Simulation summary

SrZn2F6 (strontium zinc fluoride) (P-31m); PET-MAD-S 1.6 (machine-learned potential); GH 26.93 GPa; Young's modulus (Voigt–Reuss–Hill average) 72.07 GPa; elastic stiffness constant C11 115.7 GPa; elastic stiffness constant C12 64.58 GPa; elastic stiffness constant C13 58.19 GPa; elastic stiffness constant C33 85.51 GPa
LaCo2In2B (lanthanum cobalt indium boride) (P4/mmm); PET-OMat-S (machine-learned potential); GH 55.55 GPa; Young's modulus (Voigt–Reuss–Hill average) 140.7 GPa; elastic stiffness constant C11 187.7 GPa; elastic stiffness constant C12 47.40 GPa; elastic stiffness constant C13 73.06 GPa; elastic stiffness constant C33 142.5 GPa
In2Al4Se3S3 (Cm); PET-OMat-S+D3(BJ) (machine-learned potential); GH 14.06 GPa; Young's modulus (Voigt–Reuss–Hill average) 35.15 GPa; highest phonon frequency at q = 0 for the cell used in the calculation 455.8 cm^-1; excess enthalpy over a mechanical mixture of C2/m InAl2S3 and C2/m InAl2Se3 -7.446 meV atom⁻¹; νH 0.250
VPbO2 (vanadium lead oxide) (R-3m); SevenNet-l3i5 (machine-learned potential); GH 17.66 GPa; Young's modulus (Voigt–Reuss–Hill average) 50.30 GPa; elastic stiffness constant C11 129.8 GPa; elastic stiffness constant C12 117.0 GPa; elastic stiffness constant C13 64.83 GPa; elastic stiffness constant C33 257.6 GPa
Na2HgSnSSe3 (Cm); DFT-PBEsol; GH 4.46 GPa; Young's modulus (Voigt–Reuss–Hill average) 12.58 GPa; νH 0.410; vL (polycrystal) 2.557 km/s; polycrystalline transverse sound velocity 0.997 km/s
Cu2CoHfSe4 (copper cobalt hafnium selenide) (I-42m); SevenNet-l3i5 (machine-learned potential); GH 7.51 GPa; Young's modulus (Voigt–Reuss–Hill average) 21.44 GPa; highest phonon frequency at q = 0 for the cell used in the calculation 208.4 cm^-1; νH 0.428
MgAgCu2 (P4/mmm); PET-OMat-S (machine-learned potential); GH 34.40 GPa; Young's modulus (Voigt–Reuss–Hill average) 91.87 GPa; elastic stiffness constant C11 116.7 GPa; elastic stiffness constant C12 79.29 GPa; elastic stiffness constant C13 82.01 GPa; elastic stiffness constant C33 115.9 GPa
NaAgCdGeO4 (I-4); SevenNet-l3i5 (machine-learned potential); GH 19.80 GPa; Young's modulus (Voigt–Reuss–Hill average) 54.70 GPa; elastic stiffness constant C11 93.25 GPa; elastic stiffness constant C12 76.62 GPa; elastic stiffness constant C13 62.41 GPa; elastic stiffness constant C33 103.7 GPa
Mg3Zn3S4Te2 (P3m1); PET-OMat-S (machine-learned potential); GH 20.12 GPa; Young's modulus (Voigt–Reuss–Hill average) 53.03 GPa; elastic stiffness constant C11 75.31 GPa; elastic stiffness constant C12 34.69 GPa; elastic stiffness constant C13 29.50 GPa; elastic stiffness constant C33 100.2 GPa
MgZn5CdSe7 (magnesium zinc cadmium selenide) (Cm); MACE-MPA-0 (machine-learned potential); GH 22.00 GPa; Young's modulus (Voigt–Reuss–Hill average) 57.80 GPa; νH 0.314; vL (polycrystal) 4.104 km/s; polycrystalline transverse sound velocity 2.137 km/s; Debye temperature (elastic) 243.4 K
MgZn5Se4Te2 (P3m1); PET-OMat-S (machine-learned potential); GH 20.74 GPa; Young's modulus (Voigt–Reuss–Hill average) 54.40 GPa; elastic stiffness constant C11 79.39 GPa; elastic stiffness constant C12 36.73 GPa; elastic stiffness constant C13 27.08 GPa; elastic stiffness constant C33 91.89 GPa
SrRhAl4Si2 (P4/mmm); PET-OMAD-S (machine-learned potential); GH 49.46 GPa; Young's modulus (Voigt–Reuss–Hill average) 123.8 GPa; elastic stiffness constant C11 138.3 GPa; elastic stiffness constant C12 50.68 GPa; elastic stiffness constant C13 57.24 GPa; elastic stiffness constant C33 142.4 GPa